* Ni2CuSn4 [R-3m], -1% biaxial strain in the (0001) plane: r2SCAN theoretical band gap 0.0 eV
* Ca2NiPtO6 [P-3m1]: DD-PBE0 theoretical band gap 2.5 eV
* LiMgSc8Ag2Zn4 [P2/m]: PBEsol theoretical band gap 0.0 eV
* ordered Cd0.5Zn0.5Te [P-4m2], uniaxial strain ε = +3% along [110]: PBEsol theoretical band gap 0.7 eV